{"compound": "amorphous Si71Sr16Y13 oxide", "method": "r2SCAN+rVV10", "remark": "a learned potential made the glass", "volumetric mass density [g/cm^3]": 3.121, "modulus of elasticity in tension [GPa]": 67.7, "average cation coordination number": 4.81, "average nearest-neighbor bond length [Å]": 1.975, "formation energy relative to the pure elements [eV per atom]": -3.15}
{"compound": "amorphous Mo-P-Si (25 at.% P and 18 at.% Si, balance Mo)", "method": "r2SCAN", "remark": "a learned potential made the glass", "volumetric mass density [g/cm^3]": 7.588, "CN_avg": 10.8, "average nearest-neighbor bond length [Å]": 2.735, "formation energy relative to the pure elements [eV per atom]": -0.232}